{"formula": "amorphous InGaZnO4 of low density (5.24 g/cm³)", "case": "Zn atom (bonded to 3 O; 3.14 Å from the defect) at an O vacancy (charge +2; the missing O was bonded to 2 Ga and 1 Zn; nearest metals Zn at 2.8 Å, Ga at 3.0 Å, Ga at 3.1 Å, Ga at 3.1 Å and Zn at 3.1 Å)", "xc": "DFT (r2SCAN)", "remark": "such values missed their lab check; a learned potential made the glass; includes a lasting rearrangement of the glass", "electric quadrupole interaction constant C_Q(⁶⁷Zn) [MHz]": 44.8, "electric field gradient asymmetry parameter": 0.51}
{"formula": "amorphous In-Zn mixed oxide with a molar In-to-Zn ratio of 1:5", "case": "Zn atom (bonded to 5 O; to 4 O without the defect; 1.73 Å from the defect) at an O vacancy (charge +2; the missing O was bonded to 4 Zn; nearest metals Zn at 1.7 Å, Zn at 2.1 Å, Zn at 2.9 Å, Zn at 2.9 Å and Zn at 3.0 Å)", "xc": "LAK on r²SCAN geometries", "remark": "such values missed their lab check; a learned potential made the glass", "electric quadrupole interaction constant C_Q(⁶⁷Zn) [MHz]": 9.3}
{"formula": "amorphous Ga-Zn mixed oxide with a molar Ga-to-Zn ratio of 1:1", "case": "Zn atom (neighbours O at 1.88, 1.98 and 2.01 Å; H at 1.61 Å; nearest metal Zn at 3.15 Å; 1.61 Å from the defect) at an O vacancy holding one H (charge +1; as H on metal; the missing O was bonded to 1 Ga and 3 Zn; nearest metals Zn at 1.7 Å, Zn at 1.8 Å, Zn at 2.6 Å, Ga at 3.2 Å and Ga at 3.2 Å)", "xc": "HSE06 on r²SCAN geometries", "remark": "such values missed their lab check; a learned potential made the glass; includes a lasting rearrangement of the glass", "electric quadrupole interaction constant C_Q(⁶⁷Zn) [MHz]": 23.6, "electric field gradient asymmetry parameter": 0.45}
{"formula": "amorphous phase of In-Ga-Zn-O with 1:1:4 cation stoichiometry", "case": "Zn atom (bonded to 4 O; 3.90 Å from the defect) at an O vacancy (charge 0; the missing O was bonded to 2 In and 2 Zn; nearest metals In at 1.8 Å, In at 2.2 Å, Zn at 2.4 Å, Zn at 3.0 Å and Zn at 3.4 Å)", "xc": "LAK on r²SCAN geometries", "remark": "such values missed their lab check; a learned potential made the glass; it may ionize in a larger cell", "electric quadrupole interaction constant C_Q(⁶⁷Zn) [MHz]": 19.6}
{"formula": "amorphous In-Ga-Zn oxide (In:Ga:Zn = 4:2:3)", "case": "Zn atom (bonded to 4 O; 3.42 Å from the defect) at interstitial H (charge -1; as a hydroxyl; nearest metals In at 2.4 Å, In at 2.5 Å, Ga at 2.9 Å, Ga at 2.9 Å and In at 3.1 Å)", "xc": "DFT (r2SCAN)", "remark": "such values missed their lab check; a learned potential made the glass; it may ionize in a larger cell; metals trap two of the electrons, and in HSE06 such forms are almost never as stable as charge +1; includes a lasting rearrangement of the glass; the sign means little, as η is near 1", "electric quadrupole interaction constant C_Q(⁶⁷Zn) [MHz]": -25.8, "electric field gradient asymmetry parameter": 0.94}
{"formula": "amorphous In-Zn oxide (In:Zn = 1:3)", "case": "Zn atom (bonded to 4 O at 1.93 to 2.04 Å), defect-free, quenched sample 3", "xc": "r²SCAN with semicore states", "remark": "such values missed their lab check; a learned potential made the glass", "electric quadrupole interaction constant C_Q(⁶⁷Zn) [MHz]": 23.8}
{"formula": "amorphous phase of In-Ga-Zn-O with 2:1:2 cation stoichiometry", "case": "Zn atom (with a share of the trapped electrons; neighbours O at 1.92, 1.97 and 2.08 Å; nearest metal Zn at 2.41 Å; 2.92 Å from the defect) at an O vacancy holding one H (charge -1; as H on metal; the missing O was bonded to 2 In and 2 Zn; nearest metals In at 2.2 Å, In at 2.2 Å, Zn at 2.5 Å, Zn at 2.9 Å and Zn at 3.0 Å)", "xc": "DFT (r2SCAN)", "remark": "such values missed their lab check; a learned potential made the glass; it may ionize in a larger cell; metals trap two of the electrons, and in HSE06 such forms are almost never as stable as charge +1; includes a lasting rearrangement of the glass", "electric quadrupole interaction constant C_Q(⁶⁷Zn) [MHz]": -23.9, "electric field gradient asymmetry parameter": 0.33}
{"formula": "amorphous phase of In-Ga-Zn-O with 1:1:2 cation stoichiometry", "case": "Zn atom (neighbours O at 1.91, 1.96 and 1.99 Å; H at 1.69 Å; nearest metal Zn at 2.87 Å; 1.69 Å from the defect) at interstitial H (charge -1; as H on metal; nearest metals Zn at 1.7 Å, Zn at 1.7 Å, Zn at 2.7 Å, In at 2.9 Å and Zn at 3.0 Å)", "xc": "HSE06 on r²SCAN geometries", "remark": "such values missed their lab check; a learned potential made the glass; usually not the lowest form at this charge", "electric quadrupole interaction constant C_Q(⁶⁷Zn) [MHz]": -17.3, "electric field gradient asymmetry parameter": 0.53}
{"formula": "amorphous Ga-Zn mixed oxide with a molar Ga-to-Zn ratio of 1:2", "case": "Zn atom (bonded to 4 O; 2.63 Å from the defect) at an O vacancy holding two H (charge 0; as two H on metals; the missing O was bonded to 1 Ga and 3 Zn; nearest metals Zn at 1.6 Å, Ga at 1.9 Å, Zn at 1.9 Å, Zn at 3.0 Å and Zn at 3.2 Å)", "xc": "HSE06 on r²SCAN geometries", "remark": "such values missed their lab check; a learned potential made the glass", "electric quadrupole interaction constant C_Q(⁶⁷Zn) [MHz]": -28.0}
{"formula": "amorphous In-Ga-Zn oxide (In:Ga:Zn = 3:1:2)", "case": "Zn atom (bonded to 4 O at 1.92 to 2.29 Å), defect-free, quenched sample 4", "xc": "HSE06 on r²SCAN geometries", "remark": "such values missed their lab check; a learned potential made the glass", "electric quadrupole interaction constant C_Q(⁶⁷Zn) [MHz]": 35.3}
{"formula": "amorphous phase of In-Ga-Zn-O with 1:3:6 cation stoichiometry", "case": "Zn atom (bonded to 5 O at 1.98 to 2.34 Å), pristine, quenched model 2", "xc": "HSE06 on r²SCAN geometries", "remark": "such values missed their lab check; a learned potential made the glass", "electric quadrupole interaction constant C_Q(⁶⁷Zn) [MHz]": -26.7}